{"formula": "K₂VNbO₆", "sg": "#225", "xc": "WC", "remark": "doubtful: it includes the strain energy of another functional's geometry", "formation enthalpy [eV per atom]": -2.38}
{"formula": "TiNbSiGe", "sg": "Pmm2", "case": "-1% biaxial strain in the (001) plane", "xc": "r²SCAN", "DOS within ~0.2 eV of E_F [states/eV per atom]": 0.473, "total energy per atom referenced to zero strain [meV/atom]": 3.718, "mean in-plane stress (negative in compression) [GPa]": -3.785}